First-principles data

[B3LYP-D4/C-PCM with no outer waters] [Ta(SO3)(OH)3(H2O)](aq), distorted octahedral, singlet, ligand bound by 2 O; ligand, in any protonation state: sulfite: min. Ta–O bond length (ligand O) = 2.052 Å, longest bond length from Ta to the ligand's O = 2.105 Å, smallest Ta–O bond length to a hydroxido ligand = 1.896 Å, d_max(Ta–OH) = 1.917 Å, Ta–Ow bond distance = 2.296 Å